HSE06 on r2SCAN+rVV10 geometries predicts that the 180° DW on (110) in o-HfO$_2$ (Pca21) (with the tetragonal pattern reversed and the polar layers in register) (remark: not checked against measurements) has a domain wall energy per unit area of 205.8 mJ/m² and a DW motion barrier for a uniform one-step displacement of the whole wall, O confined to its cation tetrahedron of 603.5 mJ/m².